Within rev-vdW-DF2, Ga₂Cd₂O₅ (P3̄m1) (under 4 GPa pressure) is found to have an average volume per atom of 11.4 A^3/atom.

Ni3Sn3Sb (Cm) (+0.5% biaxial strain in the (100) plane) was studied in PET-OMat-S (machine-learned potential), where its average volume per atom equals 18.4 A^3/atom.